TiN(111) with NH adsorbed at full coverage in the would-be N positions of the next layer, reaction N-H* + HfCp(NMe2)3 → N-Hf(C5H5)(NMe2)2* + HNMe2 (HfCp(NMe2)3 = (cyclopentadienyl)tris(dimethylamido)hafnium), 0.93 nm² surface unit cell; r2SCAN+rVV10 (remark: this method missed its lab check on barriers; a higher saddle may lie on the way; crowded by its periodic images; the saddle covers only part of the step); activation barrier (from the adsorbed state) 1.61 eV; transition-state energy (relative to the separated reactants) 0.66 eV